Simulation summary

PBEsol gives the (1 1 0) Mg₃O₄Zn surface in P4/mmm (8.5 Å thin film) a ⟨dNN⟩ of 2.097 Å, a slab thickness d between the centres of the outermost atoms of 6.502 Å and a separation of the closest pair of atoms of 2.078 Å.